Sn-doped Σ9 (221)[1-10] symmetric tilt grain boundary in bcc Mo, Γ = 1/0.89 atoms/nm²
functional: r2SCAN meta-GGA
remark: not checked against measurements
E<sub>seg</sub>^FS (substitutional site in bulk Mo → most stable site on either fracture surface, negative = bound): -2.84 eV